ScAlN2 (P4/mmm) was studied in PBEsol, where its density equals 4.185 g/cm³, its mean distance to the nearest neighbour equals 2.145 Å, its lattice constant a equals 3.033 Å, its lattice constant c equals 4.310 Å and its mean distance from the Al site to its 6 nearest neighbours equals 2.148 Å.
Sn₃Zr₃N₈ (P6̄, #174) (at 10 gigapascals) was studied in PBE, where its density equals 5.639 g/cm³, its mean distance to the nearest neighbour equals 2.017 Å and its mean distance from the Zr site to its 2 nearest neighbours equals 2.010 Å.
Within rev-vdW-DF2, InBN₂ (P6̄m2, #187) is found to have a density of 4.965 g/cm³, a mean distance to the nearest neighbour of 1.867 Å, a lattice constant a of 3.080 Å, a lattice constant c of 18.76 Å and a mean distance from the In site to its 3 nearest neighbours of 1.955 Å.
Within PBEsol, GeC₂O₆ (C222, #21) is found to have a density of 3.389 g/cm³, a mean distance to the nearest neighbour of 1.421 Å, a lattice constant a of 4.454 Å, a lattice constant b of 8.235 Å, a lattice constant c of 5.148 Å and a mean distance from the C site to its 4 nearest neighbours of 1.391 Å.
C15 Fe₂Zr was studied in PBEsol, where its density equals 8.101 g/cm³, its mean distance to the nearest neighbour equals 2.591 Å, its lattice constant a equals 6.929 Å and its mean distance from the Fe site to its 6 nearest neighbours equals 2.450 Å. When it is measured, the density is 7614 kg/m³ (C15 Laves, polycrystal, X-ray density) and a = 7.073 Å (C15, 298 K).
silicon carbide (SiC) (P6₃/mmc, #194) was studied in PBEsol, where its density equals 3.965 g/cm³, its mean distance to the nearest neighbour equals 2.033 Å, its lattice constant a equals 2.859 Å, its lattice constant c equals 4.744 Å and its shortest distance from Si to another atom equals 2.033 Å. When SiC (6H, P63mc) is measured, the density is 3210 kg/m³, or 3.21 g/cm³ (300 K).
ordered Zr₀.₁₂₅Hf₀.₈₇₅Si (Cmmm, #65) was studied in PBEsol, where its density equals 9.548 g/cm³, its mean distance to the nearest neighbour equals 2.719 Å, its lattice constant a equals 9.193 Å, its lattice constant b equals 15.30 Å, its lattice constant c equals 3.870 Å and its mean distance from the Hf site to its first shell of neighbours equals 2.901 Å.
Within PBEsol, Zn₂ZrGe (P4/mmm, #123) is found to have a density of 7.602 g/cm³, a mean distance to the nearest neighbour of 2.779 Å, a lattice constant a of 3.930 Å, a lattice constant c of 4.167 Å and a mean distance from the Zr site to its 12 nearest neighbours of 2.836 Å.
MnHgTe₂ (Cm, #8) was studied in PBEsol, where its density equals 6.703 g/cm³, its mean distance to the nearest neighbour equals 2.697 Å, its lattice constant a equals 7.691 Å, its lattice constant b equals 4.530 Å, its lattice constant c equals 7.694 Å and its β of the conventional cell equals 109.2 °.
Within PBE, indium suboxide (In₂O) (Pn3̄m, #224) is found to have a density of 6.069 g/cm³, a mean distance to the nearest neighbour of 2.218 Å, a lattice constant a of 5.123 Å and a mean distance from the In site to its 2 nearest neighbours of 2.218 Å. In the lab, In2O (phase not stated) shows a density of 6.99 g/cm³.
Within PBE, wolframite-type scandium tantalate is found to have a density of 6.703 g/cm³, a mean distance to the nearest neighbour of 1.969 Å, a lattice constant a of 4.840 Å, a lattice constant b of 5.757 Å, a lattice constant c of 5.157 Å and a β of the conventional cell of 91.38 °.
Within PBEsol, SnH (P4₂/mmc, #131) is found to have a density of 6.295 g/cm³, a mean distance to the nearest neighbour of 2.128 Å, a lattice constant a of 3.935 Å, a lattice constant c of 4.079 Å and a mean distance from the Sn site to its 4 nearest neighbours of 2.216 Å.